DFT results

r2SCAN+rVV10 gives Si-substituted wurtzite Al₀.₇₅Sc₀.₂₅N (cation-site fraction 6.25%) with compensating cation vacancies (cation-site fraction 2.08%) ((0001) epitaxial film, +2% biaxial strain, alloy modeled by one Al₃₂Sc₁₂Si₃N₄₈ SQS) a mean Born effective charge of N (perpendicular to c) of -2.70 e and a mean Born effective charge of N (along c) of -2.90 e.
r2SCAN+rVV10 gives magnesium- and zirconium-codoped wurtzite GaN, with 16.7% and 16.7% of cation sites occupied, respectively ((0001) epitaxial film, +2% biaxial strain, alloy modeled by one Ga₃₂Mg₈Zr₈N₄₈ SQS) a mean Born effective charge of N (perpendicular to c) of -2.77 e and a mean Born effective charge of N (along c) of -2.97 e.
r2SCAN+rVV10 predicts that Al₀.₆₇Sc₀.₃₃N (wurtzite), La content 16.7% of cation sites (zero pressure, one Al₂₄Sc₁₆La₈N₄₈ SQS) has a mean Born effective charge of N (perpendicular to c) of -3.02 e and a mean Born effective charge of N (along c) of -3.13 e.
r2SCAN+rVV10 predicts that Al₀.₆₇Sc₀.₃₃N (wurtzite), Y content 12.5% of cation sites (zero pressure, one Al₂₆Sc₁₆Y₆N₄₈ SQS) has a mean Born effective charge of N (perpendicular to c) of -2.86 e and a mean Born effective charge of N (along c) of -3.02 e.
r2SCAN+rVV10 predicts that zinc- and vanadium-codoped wurtzite AlN, with 8.33% and 4.17% of cation sites occupied, respectively (zero pressure, one Al₄₂Zn₄V₂N₄₈ SQS) has a mean Born effective charge of N (perpendicular to c) of -2.55 e and a mean Born effective charge of N (along c) of -2.70 e.
r2SCAN+rVV10 gives Al₀.₆₇Sc₀.₃₃N (wurtzite), Y content 16.7% of cation sites (zero pressure, one Al₂₄Sc₁₆Y₈N₄₈ SQS) a mean Born effective charge of N (perpendicular to c) of -2.89 e and a mean Born effective charge of N (along c) of -3.03 e.
r2SCAN+rVV10 gives beryllium- and hafnium-codoped wurtzite AlN, with 16.7% and 16.7% of cation sites occupied, respectively (zero pressure, one Al₃₂Be₈Hf₈N₄₈ SQS) a mean Born effective charge of N (perpendicular to c) of -2.64 e and a mean Born effective charge of N (along c) of -2.87 e.
r2SCAN+rVV10 predicts that zinc- and hafnium-codoped wurtzite AlN, with 16.7% and 16.7% of cation sites occupied, respectively ((0001) epitaxial film, -1% biaxial strain, alloy modeled by one Al₃₂Zn₈Hf₈N₄₈ SQS) has a mean Born effective charge of N (perpendicular to c) of -2.66 e and a mean Born effective charge of N (along c) of -2.83 e.
r2SCAN+rVV10 predicts that zinc- and tantalum-codoped wurtzite GaN, with 16.7% and 8.33% of cation sites occupied, respectively (zero pressure, one Ga₃₆Zn₈Ta₄N₄₈ SQS) has a mean Born effective charge of N (perpendicular to c) of -2.66 e and a mean Born effective charge of N (along c) of -2.82 e.
r2SCAN+rVV10 predicts that Al₀.₆₇Sc₀.₃₃N (wurtzite), Y content 16.7% of cation sites ((0001) epitaxial film, 0% biaxial strain, alloy modeled by one Al₂₄Sc₁₆Y₈N₄₈ SQS) has a mean Born effective charge of N (perpendicular to c) of -2.89 e and a mean Born effective charge of N (along c) of -3.03 e.
r2SCAN+rVV10 predicts that zinc- and titanium-codoped wurtzite AlN, with 8.33% and 8.33% of cation sites occupied, respectively ((0001) epitaxial film, +2% biaxial strain, alloy modeled by one Al₄₀Zn₄Ti₄N₄₈ SQS) has a mean Born effective charge of N (perpendicular to c) of -2.60 e and a mean Born effective charge of N (along c) of -2.84 e.
r2SCAN+rVV10 predicts that magnesium- and zirconium-codoped wurtzite AlN, with 16.7% and 16.7% of cation sites occupied, respectively ((0001) epitaxial film, -2% biaxial strain, alloy modeled by one Al₃₂Mg₈Zr₈N₄₈ SQS) has a mean Born effective charge of N (perpendicular to c) of -2.69 e and a mean Born effective charge of N (along c) of -2.83 e.
r2SCAN+rVV10 gives calcium- and silicon-codoped wurtzite AlN, with 8.33% and 8.33% of cation sites occupied, respectively ((0001) epitaxial film, 0% biaxial strain, alloy modeled by one Al₄₀Ca₄Si₄N₄₈ SQS) a mean Born effective charge of N (perpendicular to c) of -2.57 e and a mean Born effective charge of N (along c) of -2.70 e.
r2SCAN+rVV10 gives Ga₀.₇₅Sc₀.₂₅N (wurtzite), La content 4.17% of cation sites (zero pressure, one Ga₃₄Sc₁₂La₂N₄₈ SQS) a mean Born effective charge of N (perpendicular to c) of -2.84 e and a mean Born effective charge of N (along c) of -2.97 e.
r2SCAN+rVV10 gives wurtzite AlN with Mg on 8.33% of the cation sites and Si on 8.33% of the cation sites ((0001) film at +3% biaxial strain, one quasi-random Al40Mg4Si4N48 cell) a mean Born effective charge of N (perpendicular to c) of -2.54 e and a mean Born effective charge of N (along c) of -2.72 e.
r2SCAN+rVV10 predicts that wurtzite AlN with Mg on 4.17% of the cation sites and Ge on 4.17% of the cation sites (stress-free, one quasi-random Al44Mg2Ge2N48 cell) has a mean Born effective charge of N (perpendicular to c) of -2.52 e and a mean Born effective charge of N (along c) of -2.67 e.
r2SCAN+rVV10 gives Al₀.₇₅Sc₀.₂₅N (wurtzite), La content 8.33% of cation sites ((0001) epitaxial film, +2% biaxial strain, alloy modeled by one Al₃₂Sc₁₂La₄N₄₈ SQS) a mean Born effective charge of N (perpendicular to c) of -2.84 e and a mean Born effective charge of N (along c) of -3.02 e.
r2SCAN+rVV10 gives magnesium- and tantalum-codoped wurtzite AlN, with 25% and 12.5% of cation sites occupied, respectively ((0001) epitaxial film, -2% biaxial strain, alloy modeled by one Al₃₀Mg₁₂Ta₆N₄₈ SQS) a mean Born effective charge of N (perpendicular to c) of -2.57 e and a mean Born effective charge of N (along c) of -2.74 e.
r2SCAN+rVV10 gives Al₀.₇₅Sc₀.₂₅N (wurtzite), Y content 16.7% of cation sites (zero pressure, one Al₂₈Sc₁₂Y₈N₄₈ SQS) a mean Born effective charge of N (perpendicular to c) of -2.84 e and a mean Born effective charge of N (along c) of -2.98 e.
r2SCAN+rVV10 predicts that indium- and lutetium-codoped wurtzite AlN, with 8.33% and 8.33% of cation sites occupied, respectively (zero pressure, one Al₄₀In₄Lu₄N₄₈ SQS) has a mean Born effective charge of N (perpendicular to c) of -2.60 e and a mean Born effective charge of N (along c) of -2.75 e.
r2SCAN+rVV10 gives wurtzite Al0.75Sc0.25N with Ti on 8.33% of the cation sites and C on 8.33% of the anion sites (stress-free, one quasi-random Al32Sc12Ti4C4N44 cell) a mean Born effective charge of N (perpendicular to c) of -2.81 e, a mean Born effective charge of N (along c) of -2.97 e, a mean Born effective charge of C (perpendicular to c) of -2.75 e and a mean Born effective charge of C (along c) of -3.59 e.
r2SCAN+rVV10 gives calcium- and zirconium-codoped wurtzite GaN, with 16.7% and 16.7% of cation sites occupied, respectively (zero pressure, one Ga₃₂Ca₈Zr₈N₄₈ SQS) a mean Born effective charge of N (perpendicular to c) of -2.82 e and a mean Born effective charge of N (along c) of -2.94 e.
r2SCAN+rVV10 gives zinc- and molybdenum-codoped wurtzite GaN, with 6.25% and 2.08% of cation sites occupied, respectively (zero pressure, one Ga₄₄Zn₃MoN₄₈ SQS) a mean Born effective charge of N (perpendicular to c) of -2.64 e and a mean Born effective charge of N (along c) of -2.79 e.
r2SCAN+rVV10 gives calcium- and silicon-codoped wurtzite AlN, with 16.7% and 16.7% of cation sites occupied, respectively ((0001) epitaxial film, -3% biaxial strain, alloy modeled by one Al₃₂Ca₈Si₈N₄₈ SQS) a mean Born effective charge of N (perpendicular to c) of -2.60 e and a mean Born effective charge of N (along c) of -2.70 e.